PBEsol run on In2Al3As4Sb (space group R3m), (11-20) facet, 8.4 Å film finished: surface energy per unit area = 0.60 J/m2
PBE+U run on BaSrZrTiO6 (space group F-43m) (remark: doubtful: the cell and its end members may not have kept one structure) finished: enthalpy of mixing ΔH_mix from the Fm-3m end members Ba2ZrTiO6 and Sr2ZrTiO6 = 4.432 meV/atom
LDA run on Sn2CGe (space group R3m) finished: DOS within ~0.2 eV of EF = 0.145 states/eV per atom, modulus of rigidity (Hill average) = 42.13 GPa, VRH Young's modulus = 107.2 GPa, C11 = 128.0 GPa, C12 = 49.97 GPa, C13 = 43.41 GPa
rSCAN run on beta-cristobalite SiO2 (space group I-42d), (110) facet, 8.8 Å film finished: E_vac − E_CBM = 4.35 eV [measured: SiO2 (amorphous): electron affinity = 0.9 eV (298 K)]
PBE+D3(BJ) run on Ga2TeSe (space group P3m1) finished: directionally averaged hole effective mass (harmonic mean) = 0.121 m_0, modulus of rigidity (Hill average) = 18.76 GPa, VRH Young's modulus = 46.44 GPa, C11 = 80.90 GPa, C12 = 22.32 GPa
PBEsol run on zinc blende CdTe (space group F-43m), Sb substitutional on Te (Sb_Te), 1 in 16 finished: calculated maximum bandgap in the neighbourhood of the Fermi energy = 0.561 eV, calculated HOMO-LUMO energy gap ΔEHL = 0.000 eV [measured: undoped CdTe (cubic, F-43m): band gap = 1.44 eV (direct)]
PET-OMat-S (machine-learned potential) run on AgAl (space group R-3m), Cu substitutional on Ag (Cu_Ag), 1 in 16 finished: ΔE_sub = 0.03 eV
LDA run on Mg2SnSiN4 (space group I-4), (100) surface, 11.8 Å film finished: VBM depth below vacuum = 5.64 eV